DFT results

HSE06 on r2SCAN geometries run on amorphous In2O3 (a-In2O3), In atom (bonded to 6 O; to 5 O without the defect; 3.65 Å from the defect) at an O vacancy with one H 3.8 Å away (charge -1; as H on metal; the missing O was bonded to 3 In; the metals nearest to the vacant site are In at 1.8 Å, In at 1.9 Å, In at 2.2 Å, In at 3.5 Å and In at 3.5 Å) (remark: such values missed their lab check, which had only other elements; a learned potential made the glass; it may ionize in a larger cell; metals trap two of the electrons, and in HSE06 such forms are almost never as stable as charge +1) finished: quadrupole coupling C_Q of ¹¹⁵In = -168 MHz